Simulation summary

Task: estimate the r2SCAN+rVV10 result for In+Nb co-substituted HfO2 with the tetragonal P42/nmc structure (cation-site fractions: 3.12% In, 3.12% Nb) (stress-free, Hf30InNbO64 SQS supercell, one configuration).
Answer: mean Born effective charge on In atoms 3.61 e, mean Born effective charge on Hf atoms 5.28 e, mean Born effective charge on Nb atoms 6.01 e and mean Born effective charge on O atoms -2.63 e

Q: What does r2SCAN+rVV10 give for P21/c Hf0.5Zr0.5O2 with 12.5% of the cations replaced by In and 12.5% by Ta (stress-free, Hf12Zr12In4Ta4O64 SQS supercell, one configuration)?
A: The mean Born effective charge on In atoms is 3.64 e, the mean Born effective charge on Hf atoms is 5.21 e, the mean Born effective charge on Zr atoms is 5.27 e, the mean Born effective charge on Ta atoms is 6.23 e and the mean Born effective charge on O atoms is -2.58 e.